Calculations on a (1 1 0)-oriented surface of CaBiO2I (No. 63) (10.5 Å film) with HSE06 yield a mean distance to the nearest neighbour of 2.400 Å, a distance between the film's outermost nuclei of 9.476 Å and a shortest distance between two atoms of 2.137 Å. Calculations on a (1 0 0)-oriented surface of Ta2WTiC4 (No. 119) (8.8 Å film) with r²SCAN yield a mean distance to the nearest neighbour of 2.097 Å, a distance between the film's outermost nuclei of 6.790 Å and a shortest distance between two atoms of 1.963 Å. Calculations on a (11-20) thin film of MoRuGe (about 8 Å thick (on the ordered crystal's own axes), with Co for the outermost Ru) with PBEsol yield a mean distance to the nearest neighbour of 2.448 Å, a height between the outermost atoms of 6.571 Å and a distance from a replaced site to the nearest atom of the rest of the film of 2.319 Å. With r2SCAN+D3(BJ), we obtain for a two-dimensional (2D) nanosheet of YClBr2 (No. 12) (1 layer) a mean distance to the nearest neighbour of 2.722 Å, a height between the outermost atoms of 3.216 Å, a lattice constant a of 7.135 Å and a lattice constant b of 12.01 Å.